Simulation summary

## 2H-WSe₂:Zr (P63/mmc, [Zr] = 6.7×10²⁰ cm⁻³, 4.17% of W sites), periodically doped layered bulk, dopants neutral, r2SCAN+rVV10 cell kept as before doping
r2SCAN+rVV10 results
remark: not checked against measurements; rough, as the carriers share unlike valleys
mean linear lattice strain if the cell were freed: 0.170 %
lattice strain along c if the cell were freed: -0.745 %
lattice strain perpendicular to c if the cell were freed: 0.627 %
linear lattice strain per dopant density: 2.53 Å³
calculated change in the band gap from the dopants' lattice strain alone: -0.042 eV

## Pmc21 MgZnO₂ doped with 1.3×10^21 cm^-3 Mo on Mg sites (6.25% substitution), ordered alloy, periodic array of neutral dopants, at the undoped r2SCAN lattice, site symmetry 1
DFT (r2SCAN) results
remark: not checked against measurements; another form is close in energy, and other methods may prefer it
mean linear lattice strain if the cell were freed: 0.348 %
lattice strain along a if the cell were freed: 1.240 %
lattice strain along b if the cell were freed: 0.339 %
lattice strain along c if the cell were freed: -0.535 %
linear lattice strain per dopant density: 2.63 Å³
calculated change in the band gap from the dopants' lattice strain alone: -0.005 eV

## ZnTe (F-43m) with Li on 6.25% of the Zn sites (1.1×10²¹ cm⁻³), periodic array of neutral dopants, at the undoped r2SCAN+rVV10 lattice
DFT (r2SCAN) results
remark: not checked against measurements
mean linear lattice strain if the cell were freed: -0.044 %
linear lattice strain per dopant density: -0.40 Å³
calculated change in the band gap from the dopants' lattice strain alone: 0.007 eV

## GaAs (F-43m) with P on 1.56% of the As sites (3.4×10²⁰ cm⁻³), periodic array of neutral dopants, at the undoped r2SCAN lattice
DFT (r2SCAN) results
mean linear lattice strain if the cell were freed: -0.063 %
linear lattice strain per dopant density: -1.83 Å³